Calculated properties

Ho6IrO12 (space group R-3, rhombohedral) | r2SCAN | cell volume per atom: 13.2 Å3/atom
NiO5Ti2 (space group C2/c, monoclinic) | r2SCAN | cell volume per atom: 10.3 Å3/atom
CsLaTe2 (space group R-3m) | r²SCAN+rVV10 | cell volume per atom: 42.9 Å3/atom
Mg4MnSTe4 (space group I-4, tetragonal) | r²SCAN+rVV10 | cell volume per atom: 30.5 Å3/atom